First-principles data

the reaction cyclo[C(O)CCH2CHCHCHCHCH]* → cyclo[C(O)CCH2CHCHCCHCH]* + H* on Rh(100) by harmonic transition-state theory on r²SCAN+rVV10//rev-vdW-DF2 (remark: the same calculation in rev-vdW-DF2 missed its lab check on barriers) → log10 of the forward rate constant in s⁻¹ (200 °C) 8.8, log10 of the forward rate constant in s⁻¹ (300 °C) 9.5, log10 of the forward rate constant in s⁻¹ (400 °C) 10.1, log10 of the backward rate constant in s⁻¹ (300 °C, per site at unit coverages) 6.2